Computed values

Ge(100)-p(2×2) with tilted dimers and no adsorbates, reaction InMe2* → InMe* + Me* (further dissociation; following InMe3 → InMe2* + Me*; the grafted In is bonded to two Ge of the surface), 1.28 nm² cell by HSE06-D3(BJ)//r²SCAN+rVV10 (remark: not checked against measurements) -> reaction energy -0.72 eV, reaction energy (to the product, at the best site found) -1.11 eV
the reaction OCHCH2CO* → CHCH2CO* + O* on Ir(100) by optB88-vdW//rev-vdW-DF2 (remark: not checked against measurements) -> reaction energy (each species adsorbed separately) -0.20 eV
dissociation of adsorbed N2H4 into 2 adsorbed NH2 on Rh(211) at a Cl precoverage of 5.6 nm⁻², 1.07 nm² cell by rev-vdW-DF2 (remark: not checked against measurements) -> reaction energy (each species adsorbed separately) -0.86 eV
the reaction SiH2Cl2* → SiH2Cl* + Cl* on Ni/Si-terminated NiSi(111) precovered with 1.3 iPr-amd per nm², 1.54 nm² cell, iPr-amd: N,N'-diisopropylacetamidinate by rev-vdW-DF2 (remark: not checked against measurements) -> reaction energy (each species adsorbed separately) -1.16 eV
reaction Zr(CH2)(CH3)Cp2* → Zr(CH3)Cp2* + CH2* on Al-terminated D023-ZrAl3(110) by optB88-vdW//rev-vdW-DF2 (remark: this method puts whole depositions too far uphill) -> reaction energy (each species adsorbed separately) -0.22 eV
reaction Ru(C2H5)Cp(CO)2* → RuCp(CO)2* + C2H5* on Ru(10-11) by r²SCAN+rVV10//rev-vdW-DF2 (remark: this method puts whole depositions too far uphill) -> reaction energy (each species adsorbed separately) -1.40 eV